Simulation summary

At the SG4 level, a neutral silicon monovacancy (V_Si) (next to 1 Ge, 1 Si and 2 Sn) in monoclinic Sn3Ge3Si in Cm (42-atom cell, μi = μi(pure element)) (remark: doubtful: it includes the strain energy of another functional's geometry) shows a formation enthalpy of 1.4 eV.
At the r²SCAN level, P substituting for O in LiNbO3-type ZnTiO3 in R3c (1 in 24) shows a total magnetic moment per cell of 1 Bohr magnetons and a maximum local spin moment of 0.383 Bohr magnetons.
According to r2SCAN+D4, an arsenic-for-sulfur substitution (As_S) in orthorhombic Al2BaS2Se2 in Cccm (1/8 substitution) has a computed largest energy gap near the Fermi level of 2.191 eV and a computed E_LUMO − E_HOMO of 0.616 eV.
According to GGA-PBEsol, the (100) surface of NbMoO4 in I-4m2 (7.9 Å film) has a near-Fermi-level density of states (DOS, window half-width ≈ 0.2 eV) of 0.225 states/eV per atom.
At the r2SCAN+D3(BJ)-ATM level, an yttrium-for-tantalum substitution (Y_Ta) in orthorhombic Ta2O5 (tantalum pentoxide) in Cmmm (1/8 substitution) shows a ΔE_sub of 3.5 eV.
According to HSE, Ga substituting for Sn in L12 Pt3Sn in Pm-3m (1 in 8) has a near-Fermi-level density of states (DOS, window half-width ≈ 0.4 eV) of 0.280 states/eV per atom.
According to r²SCAN, Br substituting for O in RuO2 in P42/mnm (1 in 16) has a near-Fermi-level density of states (DOS, window half-width ≈ 0.4 eV) of 0.605 states/eV per atom.
At the SevenNet-0 (machine-learned potential) level, HfPd2O6 in P-31m shows a mean atomic volume of 12 Å³/atom.